Calculated properties

## intermetallic Ni3Au2In2(0001) surface (space group R-3m), 20.0 Å film
DFT-HSE06 results
electron work function: 4.5 eV

## intermetallic RuRh2Co (space group P4/mmm)
DFT-PBEsol results
wavenumber of the lowest-lying optical phonon at the Brillouin zone centre (negative if imaginary): 143.8 1/cm

## intermetallic Mn6FePt (space group P4/mmm)
DFT-PBEsol results
remark: doubtful: the cells may be in different spin or electronic states, so their differences needn't come from the stated change
DOS within ~0.4 eV of EF: 1.010 states/eV per atom
spin polarization near EF: 4.87 %
maximum atom-resolved spin moment: 2.556 μ_B

## CaCu2Sb2O4Se2 (space group P-1), P on the Se site, 1 in 8
rVV10 results
remark: doubtful
energy of substitution: 0.9 eV

## iron cobalt germanide (FeCo3Ge) (space group Cmcm), (001) surface plane, 5.9 Å film
MS-B86bl results
remark: doubtful: it includes the strain energy of another functional's geometry
surface energy per unit area: 2.1 J m-2

## ordered Cd0.4Zn0.6Se (space group R3m)
DFT-HSE06 results
lattice parameter a: 4.147 angstrom
unit-cell parameter c: 51.20 angstrom
mass per unit volume: 5.330 g/cm^3
mean NN distance: 2.503 angstrom
shortest nearest-neighbor distance: 2.460 angstrom

## intermetallic RhCo2Al4 (space group R-3m)
PET-OMat-S (machine-learned potential) results
second-order elastic constant C44: 71.99 GPa
ν (Hill average): 0.267
longitudinal sound velocity vl (polycrystalline): 6.585 km/s
S-wave velocity of the polycrystalline material: 3.713 km/s
Debye temperature (elastic): 514.7 K

## intermetallic Ag8Cu(0001) surface (space group P-31m), 13.9 Å film
BEEF-vdW results
remark: doubtful: it includes the strain energy of another functional's geometry
surface energy per unit area: 0.8 J m-2